the reaction Ru(hfac)2(CO)2* + O* → Ru(CF3C(O)CC(CF3)O)(hfac)(CO)2* + OH* on Ru(0001) (hfac: hexafluoroacetylacetonate) was studied in harmonic transition-state theory on r²SCAN+rVV10//rev-vdW-DF2 (remark: the same calculation in rev-vdW-DF2 missed its lab check on barriers), where its log10 of the forward rate constant in site⁻¹ s⁻¹ at 200 °C and unit coverages equals -13.5, its log10 of the forward rate constant in site⁻¹ s⁻¹ at 300 °C and unit coverages equals -8.7, its log10 of the forward rate constant in site⁻¹ s⁻¹ at 400 °C and unit coverages equals -5.3 and its log₁₀(k_−1/s⁻¹), reverse step, per site with θ = 1 for each reacting adsorbate, T = 300 °C equals -12.5.
the reaction Rh(acac)* + O* → Rh(CH3C(O)CHC(CH2)O)* + OH* on Rh(111) (acac: acetylacetonate) was studied in harmonic transition-state theory on rev-vdW-DF2 (remark: this method missed its lab check on barriers; the barrier may be too low, as DFT didn't follow the whole path), where its log10 of the forward rate constant in site⁻¹ s⁻¹ at 200 °C and unit coverages equals 1.9, its log10 of the forward rate constant in site⁻¹ s⁻¹ at 300 °C and unit coverages equals 3.6, its log10 of the forward rate constant in site⁻¹ s⁻¹ at 400 °C and unit coverages equals 4.9 and its log₁₀(k_−1/s⁻¹), reverse step, per site with θ = 1 for each reacting adsorbate, T = 300 °C equals 1.8.
the loss of one Br atom from adsorbed Al(CH3)Br2 to the Mo(111) surface, leaving Al(CH3)Br* and Br* was studied in harmonic transition-state theory on RPBE//rev-vdW-DF2, where its log10(k_f/s⁻¹) at 200 °C equals 10.8, its log10(k_f/s⁻¹) at 300 °C equals 11.0, its log10(k_f/s⁻¹) at 400 °C equals 11.2, its log₁₀(k_−1/s⁻¹), reverse step, per site with θ = 1 for each reacting adsorbate, T = 300 °C equals 8.1 and its log₁₀ of the surface reaction probability per collision from the gas phase at 300 °C equals 0.0.
the reaction Ir(CH2CHCH2)2* → Ir(CH2CHCH2)(CH2CCH2)* + H* on Ir(211) was studied in harmonic transition-state theory on r²SCAN+rVV10//rev-vdW-DF2 (remark: the same calculation in rev-vdW-DF2 missed its lab check on barriers), where its log10(k_f/s⁻¹) at 200 °C equals 8.0, its log10(k_f/s⁻¹) at 300 °C equals 8.9, its log10(k_f/s⁻¹) at 400 °C equals 9.6 and its log₁₀(k_−1/s⁻¹), reverse step, per site with θ = 1 for each reacting adsorbate, T = 300 °C equals 3.4.